{"formula": "C6H5F3N2OS", "sg": "Pnma", "xc": "r²SCAN+rVV10", "⟨V_Bader⟩(C) [Å3]": 7.3, "⟨V_Bader⟩(H) [Å3]": 5.2, "⟨V_Bader⟩(O) [Å3]": 16.9, "⟨V_Bader⟩(N) [Å3]": 11.8, "⟨V_Bader⟩(S) [Å3]": 30.6, "⟨V_Bader⟩(F) [Å3]": 15.3}
{"formula": "monoclinic Y2CuIn3", "sg": "Cm, #8", "xc": "DFT-r2SCAN", "⟨V_Bader⟩(Y) [Å3]": 17.8, "⟨V_Bader⟩(Cu) [Å3]": 20.2, "⟨V_Bader⟩(In) [Å3]": 28.3}
{"formula": "orthorhombic BaSiN2", "sg": "Cmce, #64", "xc": "DFT-r2SCAN", "⟨V_Bader⟩(Ba) [Å3]": 23.6, "⟨V_Bader⟩(Si) [Å3]": 3.3, "⟨V_Bader⟩(N) [Å3]": 17.0}
{"formula": "triclinic Ac2CdOsO8", "sg": "P-1, #2", "xc": "DFT-r2SCAN", "⟨V_Bader⟩(Cd) [Å3]": 18.0, "⟨V_Bader⟩(Ac) [Å3]": 20.6, "⟨V_Bader⟩(Os) [Å3]": 8.9, "⟨V_Bader⟩(O) [Å3]": 13.1}